Computed values

Formula & Symmetry & Theory & Remark & Relative energy (rocksalt phase = 0) [meV/atom] \\
\hline
delta′-niobium(III) nitride & - & WC & doubtful: it includes the strain energy of another functional's geometry & -150.9 \\
GeTe & P63mc & DFT-r2SCAN & doubtful: it includes the strain energy of another functional's geometry & 121.9 \\
zinc blende vanadium(III) nitride & - & PET-OMAD-S (machine-learned potential) & - & 199.3 \\
rhombohedral germanium(II) sulfide & R3m & PET-MAD-S 1.6 (machine-learned potential) & doubtful: it includes the strain energy of another functional's geometry & -22.30 \\
zinc blende magnesium selenide & F$\bar{4}$3m & DFT-r2SCAN & - & -9.28 \\
wurtzite magnesium monoxide & - & revPBE & - & 48.80 \\
cinnabar CdTe & P3121 & optB86b-vdW & doubtful: it includes the strain energy of another functional's geometry & -32.18 \\
LiCl & P63/mmc & PET-OMAD-S+D3(BJ) (machine-learned potential) & - & 116.9 \\
wurtzite AlN & P63mc & DFT-PBE & doubtful: it includes the strain energy of another functional's geometry & -169.9 \\
tetragonal germanium antimonide & P4/mmm & MACE-MPA-0 (machine-learned potential) & - & 96.67 \\
CsCl-type common salt & - & DFT (LDA) & - & 129.4 \\
HfC & P63/mmc & WC & doubtful: it includes the strain energy of another functional's geometry & 309.4 \\
hexagonal lutetium monoselenide & P6$_{3}$mc & DFT-r2SCAN & doubtful: it includes the strain energy of another functional's geometry & 457.4 \\
cubic scandium monoarsenide & F$\bar{4}$3m & DFT-PBE & doubtful: it includes the strain energy of another functional's geometry & 496.6 \\
CsCl-type lead monoselenide & - & LDA (VWN) & doubtful: it includes the strain energy of another functional's geometry & 210.6 \\
orthorhombic germanium(II) selenide & - & rev-vdW-DF2 & - & 0.13 \\